Simulation summary

Calculations on PtTa2Te5Se (Cm) with HSE (remark: doubtful: it includes the strain energy of another functional's geometry) yield an energy of mixing from PtTa2Se6 and PtTa2Te6 in the C2/m structure of 7.019 meV/atom.